Simulation summary

SnIn₂ZnO₆ (#146) by DFT-HSE06 → E_form -1.58 eV/atom